Task: estimate the PET-OMat-S (machine-learned potential) result for Al₃SbSe₂ (space group No. 71) (under 0.5 GPa).
Answer: volume 21.4 Å³ per atom

Q: What does Stillinger-Weber (force field) give for CdHgZn2Te4 (space group I-4)?
A: The shear modulus (Hill average) is 18.59 GPa, the Young's modulus (Hill average) is 49.34 GPa, the elastic constant C11 is 66.53 GPa, the elastic constant C12 is 35.89 GPa, the elastic constant C13 is 38.71 GPa and the elastic constant C33 is 68.49 GPa.

Task: estimate the MACE-MPA-0 (machine-learned potential) result for the calcium scandium oxide Ca₂ScO₃ (space group No. 71).
Answer: bulk modulus 104 GPa

Q: What does DFT (r2SCAN) give for SnCSi (space group Imm2) (+2.4% biaxial strain in the (001) plane)?
A: The volume is 17.6 Å³ per atom.

Q: What does DFT (r2SCAN) give for BeAg₂SiTe₄ (space group No. 82) (remark: without LO-TO splitting)?
A: The highest zone-center phonon frequency is 426 cm⁻¹.

Task: estimate the rMS-RPBEl result for Hf₂AgCu intermetallic (space group No. 123).
Answer: formation energy -0.04 eV per atom

Task: estimate the DFT-LDA result for ordered Cs₁.₅Rb₁.₅Au₂I (space group No. 12).
Answer: volume 42.4 Å³ per atom

Q: What does DFT (PBEsol) give for NaLuAs₂O₆ (space group No. 146)?
A: The hole mass (harmonic mean over directions) is 1.538 m_e.

Task: estimate the DFT (PBEsol) result for the titanium tantalum indium carbide TiTaInC (space group No. 187).
Answer: calculated band gap 0.00 eV

Task: estimate the PET-OMAD-S (machine-learned potential) result for WNbCu₃Al₃ intermetallic (space group No. 99).
Answer: bulk modulus 149 GPa

Task: estimate the DFT (PBEsol) result for CsRb3Au2HCl (space group Pm).
Answer: volume 36.9 Å³ per atom

Task: estimate the DFT (r2SCAN) result for Sr2NF (space group R-3m) (on the lattice of Ba2NF).
Answer: mean distance to the nearest neighbour 2.771 Å and mean distance from the Sr site to its 6 nearest neighbours 2.850 Å

Q: What does DFT (r2SCAN) give for YGaN2 (space group R3m)?
A: The lowest optical phonon at the zone centre (negative if imaginary) is 13.53 cm⁻¹.

Q: What does DFT (PBEsol) give for the cobalt zinc germanide Co₂ZnGe (space group No. 65) (remark: doubtful: it relaxed to a cell whose proportions differ from the given one's by over 8%)?
A: The density of states within about 0.4 eV of the Fermi level is 0.614 states/eV per atom and the highest zone-centre vibration of the computed cell is 282.6 cm⁻¹.

Task: estimate the DFT (r2SCAN) result for LiAgSc₂Se₃Te (space group No. 1) (remark: doubtful).
Answer: hole mass (harmonic mean over directions) 2.135 m_e

Q: What does DFT (r2SCAN) give for the barium aluminum telluride BaAl₂Te₄ (space group No. 66)?
A: The density is 4.593 g/cm³, the mean distance to the nearest neighbour is 2.771 Å, the lattice constant a is 6.753 Å, the lattice constant b is 12.24 Å, the lattice constant c is 12.28 Å and the mean distance from the Te site to its 2 nearest neighbours is 2.637 Å.

Q: What does DFT (r2SCAN) give for Pb₃ZnSTe₃ (space group No. 160) (remark: doubtful: the gap is so narrow that the bands may be inverted)?
A: The hole mass (harmonic mean over directions) is 0.167 m_e.

Task: estimate the hybrid DFT (HSE06) result for the barium palladium nickel silicide BaPdNiSi (space group No. 160).
Answer: lowest optical phonon at the zone centre (negative if imaginary) 53.58 cm⁻¹

Task: estimate the TASK result for LiCuGa₂Se₂S₂ (space group No. 5) ((010) biaxial strain, ε = -2.4%).
Answer: calculated band gap 2.30 eV

Q: What does DFT (PBEsol) give for ordered GaAs₀.₈Sb₀.₂ (space group No. 44)?
A: The formation energy is -0.26 eV per atom.

Q: What does MACE-MPA-0 (machine-learned potential) give for the scandium aluminum oxide Sc₃AlO₆ (space group No. 148)?
A: The bulk modulus is 167 GPa.

Task: estimate the DFT (PBEsol) result for CaLaIrCu (space group P3m1).
Answer: formation energy -0.33 eV per atom

Q: What does hybrid DFT (HSE06) give for Al2BAs3 (space group Imm2) (+1% biaxial strain in the (100) plane)?
A: The calculated smallest direct gap is 1.739 eV, the energy relative to the unstrained cell is 2.661 meV/atom and the mean in-plane stress, positive in tension is 2.174 GPa.

Task: estimate the DFT (r2SCAN) result for Cu2SbTe (space group Amm2).
Answer: formation energy 0.05 eV per atom